* baddeleyite-type HfO₂, substitutional osmium on the hafnium site, spin-1/2 center with charge -3 and roughly C1 symmetry: PBEsol on HSE06 geometries (remark: this charge is never the stable one) total spin population on the Hf atoms -0.02 electrons, total spin population on the O atoms 0.20 electrons, total spin population on the Os atoms 0.82 electrons